Simulation summary

[DD-RSH-CAM] ordered Hf0.5Zr0.5O2 (space group P-1), vacant O site (Va(O)), 2i Wyckoff site with reduced coordinates (0.43, 0.17, 0.34) (remark: further charges may be stable): charge-state transition level (+1/+2) referenced to the VBM = 4.31 eV, charge-state transition level (+1/+2) under the CBM = 2.20 eV, charge-state transition level (0/+1) referenced to the VBM = 4.82 eV, charge-state transition level (0/+1) under the CBM = 1.69 eV
[r²SCAN+rVV10] TeSe5 (2 0 -1) (space group C2), terminated by a half layer of Te, with Se beneath, from the bulk band edges: conduction band minimum below the vacuum level = 4.14 eV